Simulation summary

## tetragonal TiB2 in I41/amd, no. 141
r2SCAN meta-GGA results
modulus of rigidity (G): 275.8 GPa
E-modulus: 616 GPa
experiment: TiB2 (P6/mmm): shear modulus 249 GPa (ceramic), Young's modulus 510 GPa (fibre, tensile)

## tetragonal ScZrBi in I4/mmm, no. 139
r2SCAN meta-GGA results
modulus of rigidity (G): 35 GPa
E-modulus: 91 GPa